According to HSE06, dimagnesium tricarbide(110) surface [Pnnm, no. 58] (terminated by Mg over C, from the bulk band edges) has an EA of 1.26 eV.
At the HSE06 level, BaMg2P2(0001) surface [P-3m1, no. 164] (terminated by Mg over P, from the bulk band edges) shows an EA of 2.48 eV.
According to r²SCAN, CaO2Zn(110) surface [Pna2_1, no. 33] (terminated by O over Ca and Ca, from the bulk band edges) has an EA of 1.00 eV.
At the r²SCAN level, the (100) surface of Li2CaGeO4 [I-42m] (ending in 2 O over Li2CaGe, from the bulk band edges) shows an EA of 2.92 eV.
According to HSE06, hexagonal lanthanum tribromide(11-20) surface (terminated by Br over Br, from the bulk band edges) has an EA of 3.25 eV.
According to r²SCAN+U, CuMnO4V(111) surface [Cmcm, no. 63] (terminated by a half-occupied layer of Mn over O, from the bulk band edges) has an EA of 4.15 eV.
According to r²SCAN, Ba3CF7O3Sc(110) surface [Cmcm, no. 63] (terminated by Ba over 3 F, from the bulk band edges) has an EA of 0.12 eV.
According to HSE06, the (105) surface of Ag3InGa2Se6 [I-4] (ending in Se over Ga, Se and InSe, from the bulk band edges) has an EA of 4.75 eV.
According to r²SCAN+rVV10, the (110) surface of Mg2CdSeS2 [Cmc21] (ending in MgS over CdSe, from the bulk band edges) has an EA of 3.81 eV.
According to HSE06, BaO8V3(001) surface [P2_1/m, no. 11] (terminated by O over O and V, from the bulk band edges) has an EA of 5.68 eV.
According to r²SCAN, Cu2Se2SiTe2Zn(111) surface [Fmm2, no. 42] (terminated by a half-occupied layer of Zn over Te, from the bulk band edges) has an EA of 4.02 eV.
At the r²SCAN level, BiCuMgS3(100) surface [P2_1/m, no. 11] (terminated by S over Mg, from the bulk band edges) shows an EA of 3.90 eV.
According to r²SCAN+rVV10, ordered Hg0.5Zn0.5Te(010) surface [Pmc2_1, no. 26] (terminated by HgTe over Zn, from the bulk band edges) has an EA of 4.55 eV.
At the HSE06 level, Ba2O5Sc2(100) surface [Pbam, no. 55] (terminated by O over BaSc and O, from the bulk band edges) shows an EA of 0.64 eV.
According to r²SCAN+rVV10, GeIn4Sb2Te(001) surface [I-42m, no. 121] (terminated by a half-occupied layer of Sb over 2 In, from the bulk band edges) has an EA of 4.69 eV.
According to HSE06, ordered Cd0.5Zn0.5Se0.5S0.5(11-20) surface [R3m, no. 160] (terminated by CdZnSeS over CdZnSeS, from the bulk band edges) has an EA of 4.30 eV.